{"compound": "Pca2₁ HfO2 with 3.12% Sr on cation sites, compensated by vacancies on 1.56% of O sites", "system": "(111) film at -3% biaxial strain, one quasi-random Hf31SrO63 cell", "method": "r2SCAN+rVV10", "calculated density [g/cc]": 10.690, "effective polar-mode frequency [1/cm]": 321}
{"compound": "Si dangling bond (backed by two N and one O) with added H near the interface of Si4O5N2 on Si(001)", "system": "1.9 Å into the amorphous Si4O5N2 from interface 1", "method": "r2SCAN meta-GGA", "remark": "one site in one model; a lower structure may be missing; not checked against measurements", "passivation reaction energy referenced to molecular H2 (EF at Si mid-gap, negative = exothermic) [eV]": -1.46}
{"compound": "Ru_W in free-standing monolayer 2H-WS2", "method": "rev-vdW-DF2", "remark": "a lower bound, as the guest's own compounds aren't counted; not checked against measurements", "zero-charge defect formation energy, tungsten-rich growth conditions, bulk hcp Ru as reference phase [eV]": 2.85, "zero-charge defect formation energy, sulfur-rich growth conditions, bulk hcp Ru as reference phase [eV]": 0.36}
{"compound": "RhOCp adsorbed on Rh(111)", "method": "RPBE//rev-vdW-DF2", "remark": "the same calculation in rev-vdW-DF2 missed its lab check", "formation energy (reference phases: Rh(s), CH4(g), H2O(g), H2(g)) [eV]": 7.18}
{"compound": "2H polytype of MoS2 (P63/mmc) with tantalum replacing 12.5% of the molybdenum (2.3×10²¹ dopant atoms per cm³)", "system": "bulk layered crystal, periodic array of neutral dopants, at the undoped r2SCAN+rVV10 lattice, no spin-orbit coupling", "method": "TASK on r2SCAN+rVV10 geometries", "remark": "not checked against measurements", "VBM energy of the doped crystal relative to the pristine VBM, after alignment at the host cores [eV]": 0.253, "fraction of spectral weight preserved at the valence band edge [%]": 89, "tantalum character of the valence band edge [%]": 8.7, "host-core-aligned shift of the conduction band minimum (CBM) with doping [eV]": 0.087, "unfolded weight at the conduction band edge Ec [%]": 87, "Ta share of the CB edge [%]": 0.9}
{"compound": "dissociation of [WOF4(OH)]⁻ into [WO2F4]²⁻ and H⁺ in water", "method": "r2SCAN-D4/SMD//B3LYP-D4 with 12 explicit outer waters", "remark": "the same calculation in ωB97M-V/SMD missed its lab check; the method's mean absolute error on like measurements is 2.6 log units", "acid ionization constant (pK_a) at 25 °C": -2.7}
{"compound": "the gas-phase reaction TiCp2Cl2 → TiCpCl2 + Cp", "method": "a collision-limit estimate on ωB97M(2)//PBE0-D3(BJ)", "remark": "not checked against measurements", "log10 k∞ (s⁻¹), upper bound, 200 °C": -7.8, "log10 k∞ (s⁻¹), upper bound, 300 °C": -2.7, "log10 k∞ (s⁻¹), upper bound, 400 °C": 0.8}
{"compound": "gas-phase reaction Te(tBu)2 + H2O → Te(tBu)(OH) + isobutane", "method": "CCSD(T)//PBE0-D3(BJ)", "remark": "not checked against measurements; the barrier from the reactants' complex may be much higher", "ΔH‡ (298 K), one step, relative to separated reactants [kJ/mol]": 243.1}
{"compound": "amorphous multicomponent oxide with In, Ga and Zn cations in a mole ratio of 10:1:1", "system": "Zn atom (bonded to 5 O; 3.06 Å from the defect) at interstitial H (charge -1; as H on metal; nearest metals In at 2.0 Å, In at 2.0 Å, In at 2.5 Å, In at 3.0 Å and Zn at 3.1 Å)", "method": "HSE06 on r2SCAN geometries", "remark": "such values missed their lab check; a learned potential made the glass; usually not the lowest form at this charge", "⁶⁷Zn quadrupolar coupling constant C_Q [MHz]": 22.4}
{"compound": "gas-phase reaction Ti(vinyl)4 → Ti(vinyl)3 + vinyl", "method": "a collision-limit estimate on PBE0-D3(BJ)", "remark": "not checked against measurements", "log10 k∞ (s⁻¹), upper bound, 200 °C": -8.9, "log10 k∞ (s⁻¹), upper bound, 300 °C": -4.1, "log10 k∞ (s⁻¹), upper bound, 400 °C": -0.7}
{"compound": "MoS2 (5 ML, AbA BcB AbA BaB AcA stacking)", "system": "sites lettered from the bottom, anions in capitals", "method": "DFT-LDA", "remark": "not checked against measurements", "change in average atomic-site electrostatic potential from layer 1 to layer 2 (numbered from the bottom up) [mV]": -65.9, "change in average atomic-site electrostatic potential from layer 2 to layer 3 (numbered from the bottom up) [mV]": 78.0, "change in average atomic-site electrostatic potential from layer 3 to layer 4 (numbered from the bottom up) [mV]": 0.0, "change in average atomic-site electrostatic potential from layer 4 to layer 5 (numbered from the bottom up) [mV]": -93.8}
{"compound": "clean tungsten (110) surface", "system": "tricarbonyl(trimethylenemethane)ruthenium adsorbed on a full inhibitor layer of aniline (bound by aniline → C6H6N* + ½ H2; 2.0 per nm²), 1.48 nm² cell, gas at 10 Pa", "method": "transition-state theory on optB88-vdW//r2SCAN+rVV10", "remark": "not checked against measurements; the adsorbed molecule has taken so much charge that it has all but reacted; with estimated vibrations", "log10 θ_mol,eq (fractional, non-reactive) at 250 °C": 0.0}
{"compound": "amorphous Al2O3 with 7.2 OH per nm²", "system": "reaction InMe3 → InMe2* + Me* (InMe3 = trimethylindium), 1.11 nm² cell", "method": "rev-vdW-DF2//r2SCAN+rVV10", "remark": "r2SCAN+rVV10 missed its lab check on barriers; includes a surface proton's move; one patch of a glass that a learned potential made; the slab has a lower form", "ETS − EIS, with the adsorbed state as initial state (IS) [eV]": 0.33}
{"compound": "vapor-phase W(CO)2(NO) splitting into neutral W(CO)2 and NO fragments", "method": "CCSD(T)//ωB97X-D3(BJ)", "remark": "not checked against measurements; some of this molecule's thresholds have a large triples correction", "bond strength (BDE, 0 K) [eV]": 3.30}
{"compound": "N2H4* + Br* -> NH2NH* + HBr* on Mo (110)", "method": "RPBE//rev-vdW-DF2", "remark": "not checked against measurements", "reaction energy for separately adsorbed reactants and products [eV]": 1.36}
{"compound": "tetragonal Lu2Pd2In", "space_group": "P4/mbm", "system": "r2SCAN structure", "method": "HSE06 + Boltzmann transport with a constant mean free path", "remark": "not checked against measurements", "transverse orbital magnetoresistance Δρ/ρ at Bλ = 100 T nm (averaged over three axes) [%]": 3.3, "transverse orbital magnetoresistance Δρ/ρ at Bλ = 1000 T nm (averaged over three axes) [%]": 55, "longitudinal orbital magnetoresistance Δρ/ρ at Bℓ = 100 T nm, averaged over three axes [%]": 1.2, "longitudinal orbital magnetoresistance Δρ/ρ at Bℓ = 1000 T nm, averaged over three axes [%]": 13}
{"compound": "oxygen vacancy near the a-Al2O3/a-SiO2 interface", "system": "5.2 Å into the amorphous Al2O3 from interface 1, at a site bonded to 4 Al", "method": "HSE06 hybrid DFT", "remark": "one site in one model; a metastable level; includes a wider rearrangement of the stack; not converged with the cell's size; this method missed its lab check; includes rebonding", "vertical charge transition level above the VBM of amorphous Al2O3 (charge 0 → +1) [eV]": 2.00, "lattice relaxation energy following the vertical 0 → +1 transition [eV]": 1.84, "mass-weighted structural difference between the equilibrium geometries in charge states +1 and 0 [amu^½ Å]": 21.3}
{"compound": "In-doped wurtzite AlN with In on 33.3% of cation sites", "system": "(0001) film at +1% biaxial strain, one quasi-random Al32In16N48 cell, uniform polarization reversal through the layered hexagonal structure", "method": "r2SCAN meta-GGA", "remark": "not checked against measurements", "energy barrier for polarization reversal [meV per formula unit]": 457.4, "energy offset of the reversed-polarization state from the starting state, without dopant migration [meV per formula unit]": -0.1, "half the switched polarization along c [μC/cm2]": 120.9}
{"compound": "pseudomorphic Mo on bare TiC(100)", "method": "RPBE", "remark": "the same calculation in r2SCAN+rVV10 missed its lab check on wetting", "wetting energy per atom for monolayer 1 (relative to unstrained bulk metal, negative if wetting is favorable) [eV]": 1.17, "energy per atom to add ML 2, referenced to strain-free bulk metal [eV]": -0.02, "energy per atom to add ML 3, referenced to strain-free bulk metal [eV]": 0.27, "change in surface energy on adding the first monolayer, relative to the bulk metal [J m⁻²]": 2.01, "energy released per atom on forming the first monolayer from free gas-phase atoms (positive if exothermic) [eV]": 4.48}
{"compound": "a-Si3N4 slab terminated by NH2 (4.3 nm⁻²) and NH (4.3 nm⁻²)", "system": "reaction N-H* + Ru(tmm)(CO)3 → N-Ru(CO)3(tmm·H)* (Ru(tmm)(CO)3 = tricarbonyl(trimethylenemethane)ruthenium) at a full inhibitor layer of butyltrihydroxysilane (bound by Si(nBu)(OH)3 + NH2* → SiC4H11O3* + NH3; 3.4 per nm²), less one molecule per cell,, 1.16 nm² cell", "method": "optB88-vdW//r2SCAN+rVV10", "remark": "not checked against measurements; its edge-sharing tetrahedra may be unusually reactive; one patch of a glass that a learned potential made; the reference layer relaxed to a lower form; the slab has a lower form", "transition-state energy referenced to the reactants at infinite separation [eV]": 1.13, "ETS − EIS, with the adsorbed state as initial state (IS) [eV]": 2.08, "ETS(inhibited) − ETS(uninhibited), each at its best site [eV]": 1.00, "energy change of reaction from isolated reactants to adsorbed products [eV]": 0.50}
{"compound": "the gas-phase ion-pair formation e⁻ + IrF2Cl2 → IrF2Cl⁺ + Cl⁻ + e⁻", "method": "B2GP-PLYP-D3(BJ)//ωB97X-D3(BJ)", "remark": "not checked against measurements; a ground state's spin is unsure", "minimum energy thermochemically required for the reaction at 0 K [eV]": 9.35}
{"compound": "bond-breaking step that turns adsorbed HCHO into adsorbed HCO plus hydrogen adatom on Al/Co-terminated CoAl(110)", "method": "optB88-vdW//rev-vdW-DF2", "remark": "the same calculation in rev-vdW-DF2 missed its lab check", "Ea from the adsorbed reactant [eV]": 0.09, "ETS − E(gas-phase reactant) [eV]": -1.55}
{"compound": "sphalerite-type GaN with Mg and Nb occupying 25% and 12.5% of the cation sublattice, respectively", "system": "stress-free, one quasi-random Ga30Mg12Nb6N48 cell", "method": "r2SCAN+rVV10", "remark": "not checked against measurements", "energy relative to the wurtzite phase [meV per formula unit]": 59.6}
{"compound": "N + Kr system (two neutral atoms in free space)", "system": "lowest electronic state found", "method": "scalar-relativistic r2SCAN", "highest occupied orbital eigenvalue εH at 1.5 Å [eV]": -4.47, "highest occupied orbital eigenvalue εH at 1.6 Å [eV]": -4.53, "highest occupied orbital eigenvalue εH at 1.8 Å [eV]": -4.68, "highest occupied orbital eigenvalue εH at 2 Å [eV]": -5.19, "highest occupied orbital eigenvalue εH at 2.2 Å [eV]": -6.30, "highest occupied orbital eigenvalue εH at 2.4 Å [eV]": -7.15}